Computed values

an isolated slab with 6 metal-atom layers built from bulk P21/c ZrO2 in the (001) orientation (p(2×1), clean surfaces, 1 substitutional Mg at Zr sites with 1 O vacancy per 54 Å² cell, dopants in the middle of the film) was studied in LDA on r2SCAN+rVV10 geometries (remark: not checked against measurements; the doped film is only metastable), where its Mg incorporation energy from rock salt MgO with monoclinic ZrO2 formed equals 1.451 eV per Mg and its absolute change in vacuum-level offset upon doping equals 0.23 eV. a freestanding (001)-oriented Hf0.5Zr0.5O2 thin film 6 cation layers thick, cut from the ferroelectric orthorhombic Pca2_1 phase (polar axis ∥ c, Hf–Zr alternating planes, 1×2 cell, 2(OH⁻ on +P face + H⁺ on −P face), 1 Mg on Hf and 1 V_O per 53 Å² cell, dopants at the −P surface, in its outermost cation layer) was studied in r2SCAN on r2SCAN+rVV10 geometries (remark: not checked against measurements; includes a lasting rearrangement of the host), where its Mg incorporation energy from rock salt MgO with monoclinic HfO2 formed equals -0.183 eV per Mg.